crystal	system	method	remark	reaction energy of the ligand's uptake [eV]
fluorinated monoclinic HfO2(-111), with 18.3 F per nm²	reaction Hf(CO)* + CO(g) → Hf(CO)2* at a top Hf atom (originally bonded to 6 F; already out on the surface, 6.3 Å from its lattice site), in a rebuilt form of the surface, 1.31 nm² cell	RPBE//r²SCAN+rVV10	not checked against measurements; a state may be metastable; the surface has many rebuilt forms, and lower ones may exist; the surface is metastable, as it has a lower form	-0.01
α-AlF3(11-20)	reaction Al(C2H5)* + F* + C2H6(g) → Al(C2H5)2* + HF(g) at a top Al atom (originally bonded to 5 F), 1.39 nm² supercell	HSE06-D3(BJ)//r²SCAN+rVV10	not checked against measurements; a state may be metastable	3.31